Formula  System  Functional  Remark  Change in adsorption energy from the clean surface (positive if weaker) [eV]
Ru(PhEt)(chd) adsorbed on Ru(10-15) precovered with 5.9 O per nm²  1.69 nm² cell, PhEt: ethylbenzene, chd: 1,3-cyclohexadiene  rev-vdW-DF2  this method missed its lab check on clean surfaces; a bond is so stretched that an adsorbate may be little more than its pieces; the layer rearranges into a higher form than its reference, and a lower one may exist; an adsorbate's ring lies on the surface, and has nearly left its metal; an adsorbed state may be short-lived; the search may have missed a lower arrangement of the layer  2.25
adsorbed MoBr4 on tetragonal MoSi2(112) (Si termination, 6.5 Br/nm² preadsorbed)  slab cell with a surface area of 1.24 nm²  rev-vdW-DF2  this method missed its lab check on clean surfaces; the surface itself rearranges; it may split as it lands; the layer has a lower arrangement that the search missed; it binds differently on the clean surface  2.51
H(ads) on Mo(321) carrying 1.2 preadsorbed ethylbenzene molecules per square nanometre  1.67 nm² cell, PhEt: ethylbenzene  r²SCAN+rVV10//rev-vdW-DF2  the same calculation in rev-vdW-DF2 missed its lab check on clean surfaces; the clean surface's cell may differ in width  -0.03
HCOOH on Cp-precovered Ir(111) (1.9 Cp/nm²)  slab cell with a surface area of 1.61 nm²  optB88-vdW//rev-vdW-DF2  the same calculation in rev-vdW-DF2 missed its lab check on clean surfaces; the layer has a lower arrangement that the search missed; the clean surface's cell may differ in width  0.13